Crystal; Space group; Method; Result
C2H8NNaO6P2; P-1, triclinic; r2SCAN + SOC; "spin splitting of the valence band 0.00 meV; valence-band spin-splitting coefficient α 0.00 eV Å; conduction-band spin splitting Δ_c 0.00 meV; conduction band spin splitting parameter α_c 0.00 eV Å"
Pb2TeBr2; P-3m1, trigonal; r2SCAN + SOC; "spin splitting of the valence band 0.00 meV; valence-band spin-splitting coefficient α 0.00 eV Å; conduction-band spin splitting Δ_c 0.00 meV; conduction band spin splitting parameter α_c 0.00 eV Å"
LiK3As2O7; C2221, orthorhombic; r2SCAN + SOC; "spin splitting of the valence band 4 meV; conduction-band spin splitting Δ_c 0.00 meV"
C6H8N10S2Zn; P-1, triclinic; r2SCAN + SOC; "spin splitting of the valence band 0.00 meV; valence-band spin-splitting coefficient α 0.00 eV Å; conduction-band spin splitting Δ_c 0.00 meV; conduction band spin splitting parameter α_c 0.00 eV Å"
La2HgO2S2; P42/nmc; r2SCAN + SOC; "spin splitting of the valence band 0.00 meV; valence-band spin-splitting coefficient α 0.00 eV Å; conduction-band spin splitting Δ_c 0.00 meV; conduction band spin splitting parameter α_c 0.00 eV Å"
Al5CuTe8; P-42m, tetragonal; r2SCAN + SOC; "spin splitting of the valence band 0.00 meV; conduction-band spin splitting Δ_c 0.00 meV; conduction band spin splitting parameter α_c 0.11 eV Å"
C10H9Cl2N3O5; P-1; r2SCAN + SOC; "spin splitting of the valence band 0.00 meV; valence-band spin-splitting coefficient α 0.00 eV Å; conduction-band spin splitting Δ_c 0.00 meV; conduction band spin splitting parameter α_c 0.00 eV Å"
Rb6Au2BrCl3; C2/m; r2SCAN + SOC; "spin splitting of the valence band 0.00 meV; valence-band spin-splitting coefficient α 0.00 eV Å; conduction-band spin splitting Δ_c 0.00 meV; conduction band spin splitting parameter α_c 0.00 eV Å"
Cu2NaK3P2; Pm, monoclinic; r2SCAN + SOC; "spin splitting of the valence band 0.00 meV; conduction-band spin splitting Δ_c 0.00 meV; conduction band spin splitting parameter α_c 0.07 eV Å"
CdN4H10S2O8; P-1, triclinic; r2SCAN + SOC; "spin splitting of the valence band 0.00 meV; valence-band spin-splitting coefficient α 0.00 eV Å; conduction-band spin splitting Δ_c 0.00 meV; conduction band spin splitting parameter α_c 0.00 eV Å"
monoclinic InVO4; C2/m; r2SCAN + SOC; "spin splitting of the valence band 0.00 meV; valence-band spin-splitting coefficient α 0.00 eV Å; conduction-band spin splitting Δ_c 0.00 meV; conduction band spin splitting parameter α_c 0.00 eV Å"
AgCl3; R-3m, rhombohedral; r2SCAN + SOC; "spin splitting of the valence band 0.00 meV; valence-band spin-splitting coefficient α 0.00 eV Å; conduction-band spin splitting Δ_c 0.00 meV; conduction band spin splitting parameter α_c 0.00 eV Å"